Calculated properties

Ru(0001) with one hcp-bound O atom per four top-layer Ru atoms (2×2 periodicity), Cl atom (bonded to Ta; one of 2 alike) of intact adsorbed TaCl5, coverage 0.99 × 10¹⁴ cm⁻² by r2SCAN ΔSCF on r2SCAN+rVV10 geometries (remark: its lab check passed, but had no case like this) => core-level Cl 2p3/2 binding energy (from the Fermi level, calibrated to one measured line) 197.90 eV
OH-terminated α-cristobalite SiO2(101) bearing 4.9 single Si–OH groups per square nanometer, Cl atom (in Cl2HHfO; bonded to Hf; one of 2 alike) of the adsorbed product of the step O-HfCl3* + H2O → O-HfCl2(OH)* + HCl (earlier: HfCl4 binds at O-H and loses Cl as HCl), coverage 0.61 × 10¹⁴ cm⁻² by r2SCAN ΔSCF on r2SCAN+rVV10 geometries (remark: its lab check passed, but had no case like this; the product may have lower forms) => core-level Cl 2p3/2 binding energy (from the vacuum level of the adsorbate-free surface, calibrated to one measured line) 204.92 eV
bare NiSi(010), in the setting Pnma, whose b is the shortest axis, Cl atom (in Cl4Si2; bonded to Si; one of 2 alike) of reacted Si2Cl6 (split into Cl4Si2 (on Ni and Si) and 2 × Cl (on Si)), coverage 0.89 per nm² by RPBE ΔSCF on r2SCAN+rVV10 geometries (remark: its lab check passed, but had no case like this; the thin slab distorts; the surface is metastable, as it has a lower form; other products may be lower) => core-level Cl 2p3/2 binding energy (from the Fermi level, calibrated to one measured line) 198.92 eV
bare Mo(110), Cl atom (in Cl4W; bonded to W, and to 3 Mo of the surface) of the adsorbed product of the step WCl5 → WCl4* + Cl*, coverage 0.89 per nm² by RPBE ΔSCF on r2SCAN+rVV10 geometries (remark: its lab check passed, but had no case like this; the product may have lower forms) => core-level Cl 2p3/2 binding energy (from the Fermi level, calibrated to one measured line) 199.54 eV
amorphous InGaZnO4 with 6.9 OH per nm², Cl atom (bonded to Ga of the surface) of reacted Si2Cl6 (split into Cl5Si2 (on O) and Cl (on Ga)), coverage 0.86 per nm² by PBEsol ΔSCF on r2SCAN+rVV10 geometries (remark: its lab check passed, but had no case like this; one small patch, and a learned potential made the glass; the surface is metastable, as it has a lower form; other products may be lower) => core-level Cl 2p3/2 binding energy (from the vacuum level of the adsorbate-free surface, calibrated to one measured line) 203.48 eV
hydroxylated monoclinic HfO2(-111) surface (2.3 terminal OH/nm², 2.3 bridging OH/nm²), Cl atom (in ClOS; bonded to S, and to Hf of the surface) of reacted SOCl2 (split into ClOS (on Hf and O) and Cl (on Hf)), coverage 0.76 × 10¹⁴ cm⁻² by r2SCAN ΔSCF on r2SCAN+rVV10 geometries (remark: its lab check passed, but had no case like this; other products may be lower) => core-level Cl 2p3/2 binding energy (from the vacuum level of the adsorbate-free surface, calibrated to one measured line) 204.22 eV
clean Rh(111), Cl atom (bonded to Al, and to Rh of the surface) of intact adsorbed AlMe2Cl, coverage 1.01 × 10¹⁴ cm⁻² by PBEsol ΔSCF on r2SCAN+rVV10 geometries (remark: its lab check passed, but had no case like this; partly dissociated, with a bond stretched by over 18%; at best metastable, as a reacted form is lower) => core-level Cl 2p3/2 binding energy (from the Fermi level, calibrated to one measured line) 198.52 eV
clean Cu(111), Cl atom (in ClH2Si; bonded to Si) of the adsorbed product of the step SiH2Cl2 → SiH2Cl* + Cl*, coverage 1.14 × 10¹⁴ cm⁻² by r2SCAN ΔSCF on r2SCAN+rVV10 geometries (remark: its lab check passed, but had no case like this; the product may have lower forms) => core-level Cl 2p3/2 binding energy (from the Fermi level, calibrated to one measured line) 198.87 eV
Ir(111), with a quarter layer of O in fcc hollows (2×2), Cl atom (in Cl2Si; bonded to Si) of reacted Si2Cl6 (split into Cl2Si (on Ir and O), Cl3OSi (with O from the slab, on Ir) and Cl (on Ir)), coverage 0.98 per nm² by RPBE ΔSCF on r2SCAN+rVV10 geometries (remark: its lab check passed, but had no case like this; other products may be lower) => core-level Cl 2p3/2 binding energy (from the Fermi level, calibrated to one measured line) 198.79 eV
hydroxylated α-Al2O3(0001), with 15.3 bridging OH per nm², Cl atom (in Cl2Zr; bonded to Zr) of the adsorbed product of the step O-H* + O-ZrCl3* → (O)2ZrCl2* + HCl (earlier: ZrCl4 binds at O-H and loses Cl as HCl), coverage 0.73 per nm² by r2SCAN ΔSCF on r2SCAN+rVV10 geometries (remark: its lab check passed, but had no case like this; the product may have lower forms) => core-level Cl 2p3/2 binding energy (from the vacuum level of the adsorbate-free surface, calibrated to one measured line) 202.24 eV
bare (0001) β-Si3N4, Cl atom (bonded to Si of the surface) of reacted HCl (split into Cl (on Si) and H (on N)), coverage 0.67 × 10¹⁴ cm⁻² by PBEsol ΔSCF on r2SCAN+rVV10 geometries (remark: its lab check passed, but had no case like this; the surface is metastable, as it has a lower form; other products may be lower) => core-level Cl 2p3/2 binding energy (from the vacuum level of the adsorbate-free surface, calibrated to one measured line) 204.96 eV
F/Si(100)-(2×1) (1 ML, one F per dimer atom), Cl atom (bonded to Hf; one of 4 alike) of intact adsorbed HfCl4, coverage 0.85 × 10¹⁴ cm⁻² by HSE06 ΔSCF on r2SCAN+rVV10 geometries (remark: its lab check passed, but had no case like this; at best metastable, as a reacted form is lower) => core-level Cl 2p3/2 binding energy (from the vacuum level of the adsorbate-free surface, calibrated to one measured line) 205.03 eV
GaN(10-10) slab with each top Ga terminated by a single NH2 and each top N by a single H, Cl atom (in ClMoO2; bonded to Mo) of the adsorbed product of the step N-H* + MoO2Cl2 → N-MoO2Cl* + HCl, coverage 1.01 × 10¹⁴ cm⁻² by PBEsol ΔSCF on r2SCAN+rVV10 geometries (remark: its lab check passed, but had no case like this; the product may have lower forms) => core-level Cl 2p3/2 binding energy (from the vacuum level of the adsorbate-free surface, calibrated to one measured line) 202.55 eV
bare (110) face of RuAl, Cl atom (bonded to Si, and to Ru of the surface; one of 2 alike) of intact adsorbed SiHCl3, coverage 1.00 × 10¹⁴ cm⁻² by PBEsol ΔSCF on r2SCAN+rVV10 geometries (remark: its lab check passed, but had no case like this; at best metastable, as a reacted form is lower) => core-level Cl 2p3/2 binding energy (from the Fermi level, calibrated to one measured line) 200.55 eV
clean W(110), Cl atom (bonded to 3 W of the surface; one of 2 alike) of reacted WCl5 (split into Cl3W (on W) and 2 × Cl (on W)), coverage 0.88 × 10¹⁴ cm⁻² by r2SCAN ΔSCF on r2SCAN+rVV10 geometries (remark: its lab check passed, but had no case like this; other products may be lower) => core-level Cl 2p3/2 binding energy (from the Fermi level, calibrated to one measured line) 199.50 eV
bare TiSi2 (001) substrate (C54 phase), Cl atom (bonded to Ti of the surface; one of 2 alike) of reacted Cl2 (split into 2 × Cl (on Ti)), coverage 0.64 × 10¹⁴ cm⁻² by r2SCAN ΔSCF on r2SCAN+rVV10 geometries (remark: its lab check passed, but had no case like this; the thin slab distorts; the surface is metastable, as it has a lower form; other products may be lower) => core-level Cl 2p3/2 binding energy (from the Fermi level, calibrated to one measured line) 198.06 eV